Computed values

We ran HISS on V_O near the a-Al$_2$O$_3$/a-InGaZnO$_4$ interface (distance to interface 2 = 3.9 Å, in a-InGaZnO$_4$, nearest neighbors 3 × Ga, 1 × Zn) (remark: one site in one model; a metastable level in HSE06; the glass itself may hold the carrier; an unsure charge correction; the same calculation in HSE06 missed its lab check) and found that its E$_t$ − E$_v$ (+1/0), a-InGaZnO$_4$ is 3.27 eV.
We ran r²SCAN on H added to a Ga vacancy near the interface of amorphous SiO$_2$ on amorphous InGaZnO$_4$ (d$_{int}$ = 2.6 Å (in a-InGaZnO$_4$, from interface #1)) (remark: one site in one model; the glass itself may hold the carrier; the same calculation in HSE06 missed its lab check) and found that its E$_t$ − E$_v$ (+1/0), a-InGaZnO$_4$ is 0.40 eV.